1. adsorbed ClF3 on the hydroxylated (001) surface of monoclinic HfO2, with 7.6 bridging OH groups per nm², adsorbed as the whole molecule, 0.95 per square nanometre: HSE06-D3//r²SCAN+rVV10 (remark: not checked against measurements; partly dissociated, with a bond stretched by over 18%; at best metastable, as a reacted form is lower in r2SCAN+rVV10) E_slab+ads − E_slab − E_ads,free -0.96 eV
2. cyclo-CH2CH2CH2CH2CH2CH2CHCH adsorbed on Ir(100): RPBE//rev-vdW-DF2 (remark: the same calculation in rev-vdW-DF2 missed its lab check) chemisorption or physisorption energy (negative if bound) -0.61 eV, reaction energy of formation from gaseous CH4 and gaseous H2 7.46 eV
3. HI adsorbed on Rh(111) already carrying 3.0 PF3 adsorbates per square nanometre, 1.01 nm² of surface per periodic cell: optB88-vdW//rev-vdW-DF2 (remark: the same calculation in rev-vdW-DF2 missed its lab check on clean surfaces) chemisorption or physisorption energy (negative if bound) -0.89 eV
4. SiH2I2(ads) on Si0.5Ge0.5(100)-(2×1)-Cl, with two Cl per dimer, one on each atom, adsorbed as the whole molecule, 0.82 per square nanometre: RPBE-D3//r²SCAN+rVV10 (remark: not checked against measurements; one random arrangement of the alloy; at best metastable, as a reacted form is lower in r2SCAN+rVV10) E_slab+ads − E_slab − E_ads,free -0.31 eV
5. HCOOH adsorbed on Ru(0001) precovered with 1.3 cod per nm², 1.59 nm² cell, cod: 1,5-cyclooctadiene: RPBE//rev-vdW-DF2 (remark: the same calculation in rev-vdW-DF2 missed its lab check on clean surfaces) chemisorption or physisorption energy (negative if bound) -0.02 eV
6. Si3H8 adsorbed on Si-terminated tetragonal WSi2(112) precovered with 14.5 F per nm², 1.24 nm² cell: r²SCAN+rVV10//rev-vdW-DF2 (remark: the same calculation in rev-vdW-DF2 missed its lab check on clean surfaces; the surface itself rearranges; the layer rearranges into a lower form than its reference; the layer has a lower arrangement that the search missed; may include a further rebuilding of the surface) chemisorption or physisorption energy (negative if bound) -0.41 eV, change in adsorption energy relative to the clean surface (positive = weaker binding) 0.11 eV
7. I atom on the Al-terminated θ-CuAl2(001) surface precovered with 19.2 H/nm², 1.46 nm² of surface per periodic cell: optB88-vdW//rev-vdW-DF2 (remark: the same calculation in rev-vdW-DF2 missed its lab check on clean surfaces; the layer rearranges into a higher form than its reference, and a lower one may exist) chemisorption or physisorption energy (negative if bound) -2.65 eV, change in adsorption energy relative to the clean surface (positive = weaker binding) 0.17 eV
8. AlH2(acac) adsorbate on the aluminum-terminated NiAl (100) surface, acac: acetylacetonate: rev-vdW-DF2 (remark: this method missed its lab check; a bond is so stretched that an adsorbate may be little more than its pieces) chemisorption or physisorption energy (negative if bound) -3.68 eV, formation energy taking Al(s), CH4(g), H2O(g) and H2(g) as the reference states 0.56 eV